We ran PET-OMat-S (machine-learned potential) on the (110) tetragonal Ga2SiSe surface [I-42d, tetragonal] (film 10.0 angstroms in thickness) and found that its surface energy γ is 0.6 J m⁻².